{"formula": "Ga4TeSe2S", "sg": "P3m1", "case": "-1.2% biaxial strain in the (0001) plane", "xc": "PBE+D3(BJ)", "lattice constant a [Å]": 3.767, "lattice constant c [Å]": 16.02, "density [g/cm³]": 5.032, "mean distance to the nearest neighbour [Å]": 2.458, "shortest distance from S to its first shell of neighbours [Å]": 2.397, "longest distance from S to its first shell of neighbours [Å]": 2.397}
{"formula": "Fe₆Sr₄SeO₁₆", "sg": "Fmm2", "xc": "PBE+U", "lattice constant a [Å]": 13.83, "lattice constant b [Å]": 13.85, "lattice constant c [Å]": 9.872}
{"formula": "WSiC₂", "sg": "P4̄m2", "xc": "PBEsol", "lattice constant a [Å]": 3.134, "lattice constant c [Å]": 4.768, "density [g/cm³]": 8.364, "mean distance to the nearest neighbour [Å]": 1.940}
{"formula": "AgCoCa₂", "sg": "P4/mmm", "case": "biaxially strained by +1% in the (001) plane", "xc": "PBEsol", "lattice constant a [Å]": 3.475, "lattice constant c [Å]": 7.117, "density [g/cm³]": 4.771, "mean distance to the nearest neighbour [Å]": 2.987, "shortest distance from Ag to its first shell of neighbours [Å]": 3.136, "longest distance from Ag to its first shell of neighbours [Å]": 3.558}
{"formula": "SnGe₄Te₅", "sg": "Cm", "case": "uniaxial strain ∥ [100]: +1.2%", "xc": "PBEsol", "lattice constant a [Å]": 7.529, "lattice constant b [Å]": 4.206, "lattice constant c [Å]": 17.36, "density [g/cm³]": 6.376, "mean distance to the nearest neighbour [Å]": 2.848, "shortest distance from Te to its first shell of neighbours [Å]": 2.819}
{"formula": "CoErB₄", "sg": "Pbam", "xc": "PBE", "lattice constant a [Å]": 5.867, "lattice constant b [Å]": 11.36, "lattice constant c [Å]": 3.353}
{"formula": "Hf₃Ti₂Zr₂Si₅", "sg": "C2", "case": "under 4.5 GPa", "xc": "r²SCAN", "lattice constant a [Å]": 9.445, "lattice constant b [Å]": 8.423, "lattice constant c [Å]": 5.140, "density [g/cm³]": 7.749, "mean distance to the nearest neighbour [Å]": 2.695, "shortest distance from Si to its first shell of neighbours [Å]": 2.631}
{"formula": "Hf₂P₃I₃", "sg": "Pm", "case": "biaxially strained by -2% in the (001) plane", "xc": "PBE+D3(BJ)", "lattice constant a [Å]": 7.696, "lattice constant b [Å]": 3.584, "lattice constant c [Å]": 8.817, "density [g/cm³]": 6.119, "mean distance to the nearest neighbour [Å]": 2.538, "shortest distance from P to its first shell of neighbours [Å]": 2.194}